Experiment gives CaI2 (P-3m1) a formation enthalpy of -127.8 kcal/mol, or -1.847 eV/atom (CdI2 type, 298 K).
Q: What does PBE give for trigonal calcium diiodide (CaI₂) (space group No. 164)?
A: The energy of formation is -1.6 eV/atom.

Task: estimate the r²SCAN result for tetragonal Li1 Sn1 (space group No. 88).
Answer: density 4.53 g/cm³, cohesive energy 2.73 eV/atom and states at Fermi level 0.135 per eV per atom